Simulation summary

ordered SnCd₂Se₀.₅Te₂.₅ (space group P3m1) | PET-MAD-S 1.6 (machine-learned potential) | lowest optical phonon at the zone centre (negative if imaginary): 20.98 cm⁻¹
wurtzite ZnS (space group P6₃mc) | PET-OMat-S+D3(BJ) (machine-learned potential) | lowest optical phonon at the zone centre (negative if imaginary): 69.36 cm⁻¹
BaMg₂Zn (space group R3m) | MACE-MPA-0 (machine-learned potential) | lowest optical phonon at the zone centre (negative if imaginary): 73.17 cm⁻¹
Mo2SnS6 (space group P-3m1), on the lattice of Hf2SnS6 | r2SCAN+rVV10 | lowest optical phonon at the zone centre (negative if imaginary): 16.28 cm⁻¹
CaIn₃ (space group Fm-3m) | DFT (PBEsol) | lowest optical phonon at the zone centre (negative if imaginary): 84.73 cm⁻¹
ordered Na₀.₅Li₀.₅GaTe₂ (space group I-4) | PET-OMAD-S+D3(BJ) (machine-learned potential) | lowest optical phonon at the zone centre (negative if imaginary): 17.45 cm⁻¹
BaZnSi (space group P-6m2) | DFT (PBEsol) | lowest optical phonon at the zone centre (negative if imaginary): 99.44 cm⁻¹
ordered IrAsTe₀.₂₅Se₀.₇₅ (space group R3) | DFT (PBEsol) | lowest optical phonon at the zone centre (negative if imaginary): 109.6 cm⁻¹
orthorhombic PtSi | DFT (r2SCAN) | lowest optical phonon at the zone centre (negative if imaginary): -28.63 cm⁻¹
Rh₂PtSn (space group P4/mmm) | N12 | lowest optical phonon at the zone centre (negative if imaginary): 102.9 cm⁻¹
NbTi₂AlB (space group P4/mmm) | DFT (PBEsol) | lowest optical phonon at the zone centre (negative if imaginary): 164.9 cm⁻¹
Ba₂LaRuO₆ (space group P-1) | hybrid DFT (HSE06) (remark: not the ground state) | lowest optical phonon at the zone centre (negative if imaginary): 43.21 cm⁻¹
BaMgAu2V2O8 (space group P-3) | PET-OMAD-S (machine-learned potential) | lowest optical phonon at the zone centre (negative if imaginary): -63.81 cm⁻¹
KNaAsH (space group P3m1) | PET-OMat-S (machine-learned potential) | lowest optical phonon at the zone centre (negative if imaginary): 55.41 cm⁻¹
V₂RuNiSn₂ (space group I-42d), fixed Ta₂RuNiSn₂ cell | MACE-MPA-0 (machine-learned potential) | lowest optical phonon at the zone centre (negative if imaginary): 68.60 cm⁻¹
Ca₂NiPtN (space group P4/mmm) | PET-OMat-S (machine-learned potential) | lowest optical phonon at the zone centre (negative if imaginary): 58.15 cm⁻¹
ordered RbIBr₀.₅Cl₀.₅ (space group Cm) | DFT (r2SCAN) | lowest optical phonon at the zone centre (negative if imaginary): 23.82 cm⁻¹ | mean electronic relative permittivity: 3.150 | long-wavelength refractive index (mean over directions): 1.775
ordered NbZr₀.₅Ti₀.₅N₂ (space group P3m1) | DFT (PBEsol) | lowest optical phonon at the zone centre (negative if imaginary): 108.5 cm⁻¹ | resistivity from phonons at 300 K (in the basal plane): 64.54 μΩ cm | resistivity from phonons at 300 K (along c): 36.04 μΩ cm | electron-phonon coupling constant λ: 0.721 | electrons' mean free path at 300 K: 3.662 nm
Co₄N (space group Pm-3m), +2.4% (001) biaxial strain | SevenNet-l3i5 (machine-learned potential) | lowest optical phonon at the zone centre (negative if imaginary): 78.67 cm⁻¹
CdHfN₂ (space group R-3m), -1.6% (0001) biaxial strain | DFT (r2SCAN) | lowest optical phonon at the zone centre (negative if imaginary): 68.06 cm⁻¹ | mean electronic relative permittivity: 8.418 | long-wavelength refractive index (mean over directions): 2.901 | birefringence (extraordinary less ordinary index): -0.129
Ca₂Al₂Se₅ (space group P-3m1) | r2SCAN+D3(BJ) | lowest optical phonon at the zone centre (negative if imaginary): 38.75 cm⁻¹ | mean lattice thermal conductivity at 300 K: 8.475 W/(m K) | lattice thermal conductivity across the c axis at 300 K: 12.14 W/(m K) | lattice thermal conductivity along the c axis at 300 K: 1.148 W/(m K) | mean lattice thermal conductivity at 300 K with a single isotope of each element: 8.928 W/(m K)
B19 TiNi | DFT (r2SCAN) | lowest optical phonon at the zone centre (negative if imaginary): 107.3 cm⁻¹
In4Ga3P3As4 (space group R3m), -3% uniaxial strain along [0001] | PET-OMat-S (machine-learned potential) | lowest optical phonon at the zone centre (negative if imaginary): 27.65 cm⁻¹
Li₂CuAsS₄ (space group I-42m) | DFT-LDA | lowest optical phonon at the zone centre (negative if imaginary): 84.17 cm⁻¹